[r2SCAN+rVV10] Sc2Si [Pnma]: bulk modulus B = 86 GPa
[r2SCAN+rVV10] ordered Sr0.75Ca0.25O [Pm-3m]: bulk modulus B = 101 GPa
[r2SCAN+rVV10] SrYScTe4 [Pnma]: bulk modulus B = 47 GPa
[r2SCAN+rVV10] TlSnSe3 [P-1]: bulk modulus B = 23 GPa
[r2SCAN meta-GGA] CdAlON [Pmc21]: bulk modulus B = 152 GPa
[r2SCAN meta-GGA] LuNi4As2 [P42/mnm]: bulk modulus B = 166 GPa
[r2SCAN meta-GGA] Sc5Ge3 [P63/mcm]: bulk modulus B = 91 GPa
[r2SCAN meta-GGA] Mg2HfZr2 [I4/mmm]: bulk modulus B = 68 GPa